Computed values

formula; symmetry; case; functional; remark; result
tetragonal PbTiO3; P4mm; Ni on Pb's site; HSE06 hybrid DFT; "a charge may not be stable; this method missed its lab check"; lowest stable charge state q -2 e
amorphous indium gallium zinc oxide with an atomic ratio of In:Ga:Zn = 2:2:1; -; Zn atom (bonded to 4 O at 1.93 to 2.15 Å), melt-quench model no. 7, without defects; r2SCAN meta-GGA; "such values missed their lab check; a learned potential made the glass"; "C_Q(⁶⁷Zn) 23.2 MHz; EFG tensor asymmetry 0.60"
a-SnO2; -; reaction Sn-O + HF → Sn-F + H-O of one molecule with one Sn-O bond, minimum encountered when sampling such bonds; rev-vdW-DF2 on r2SCAN+rVV10 geometries; "the same calculation in r2SCAN+rVV10 missed its lab check on reaction energies; a learned potential made the glass; the search is unsure in glasses with a metal; the attacked bond doesn't fully break"; energy change on reaction, starting from the free gas and the gas-free glass (negative when favoured) -1.29 eV
Rh(211) with adsorbed cyclo-C(CH3)CH2CH2CHCH; -; -; RPBE//rev-vdW-DF2; the same calculation in rev-vdW-DF2 missed its lab check; formation energy w.r.t. CH4(g) + H2(g) 5.64 eV
carbon (C); Fd-3m, no. 227; indium on a carbon site at a coherent twin boundary (CTB) on (111), defect charge of -1; PBEsol on r2SCAN geometries; not checked against measurements; segregation energy at the site closest to the fault plane (negative = bound) -0.501 eV
rearranged form of amorphous InGaZnO4 with OH, after replacing 6.9 OH per nm² by Cl; -; reaction OH(surface) + 1/2 Cl2(g) → Cl(surface) + 1/2 O2(g) + 1/2 H2(g), 1.16 nm² cell; HSE06//r2SCAN+rVV10; "not checked against measurements; a rebuilt layer, which a real surface needn't reach; one patch of a glass that a learned potential made"; average ΔE of reaction over the coverage range from zero to the present coverage 1.27 eV
polar orthorhombic (Pca21) Hf0.5Zr0.5O2 with Lu on 12.5% of the cation sites and Nb on 12.5% of the cation sites; -; stress-free, one quasi-random Hf12Zr12Lu4Nb4O64 cell, uniform polarization reversal through the tetragonal structure; DFT-LDA; not checked against measurements; "ferroelectric switching barrier 45.6 meV per formula unit; energy difference between the reversed and initial states at fixed dopant positions -2.6 meV per formula unit; spontaneous polarization Ps (half the switched charge along c) 57.2 μC/cm2"
V_O in amorphous Ga-Zn-O (Ga:Zn = 5:1 at. ratio); -; Fermi level at the conduction band edge, relative to ½O2; HSE06 hybrid DFT; "a learned potential made the glass; not checked against measurements"; "σ of the defect formation energy E^f over all sampled sites for q = +2 0.51 eV; σ of the defect formation energy E^f over all sampled sites for q = 0 0.37 eV"
[Cu(HO2)(OH)(H2O)3] in water; -; "square pyramidal, doublet, ligand bound by 1 O, protonated at O; ligand, in any protonation state: peroxide"; B3LYP-D4/C-PCM with 12 explicit outer waters; -; "mean copper–ligand oxygen bond length 1.971 Å; average Cu–O distance to the hydroxo ligands 1.929 Å; average Cu–OH₂ bond length 2.184 Å; nHB donated to outer-shell waters 7; number of hydrogen bonds donated to the solute by outer-shell water molecules 6"
clean Ru(0001); -; "reaction BuPO3H2 → O2P(OH)Bu* + H* (by O-H scission; BuPO3H2 = butylphosphonic acid), 10 Pa gas pressure, 1.01 nm² cell"; transition-state theory on optB88-vdW//r2SCAN+rVV10; r2SCAN+rVV10 missed its lab check on sticking probabilities; "log10 of the net rate per site in s⁻¹ at 150 °C, ignoring competing reactions 4.3; log10 of the net rate per site in s⁻¹ at 250 °C, ignoring competing reactions 4.3; log10 of the net rate per site in s⁻¹ at 350 °C, ignoring competing reactions 4.3; log10 of the net rate per site in s⁻¹ at 450 °C, ignoring competing reactions 4.2"
gaseous Ir(dmae); -; name: (2-dimethylaminoethoxo)iridium; ωB97M-V without VV10//ωB97X-D3(BJ); not checked against measurements; static isotropic electronic polarizability α_iso 16.3 Å³
gas-phase dissociative ionization e⁻ + HfCp2(OH) → HfCp(OH)⁺ + Cp + 2 e⁻; -; -; ωB97M-V//ωB97X-D3(BJ); not checked against measurements; thermochemical threshold at 0 K 10.43 eV